First-principles data

hexagonal gadolinia (P-3m1, no. 164) | r2SCAN+rVV10 | magnetic moment: 0.00 μB/atom
Cs2NaP7 (Cm) | r2SCAN meta-GGA | magnetic moment: 0.00 μB/atom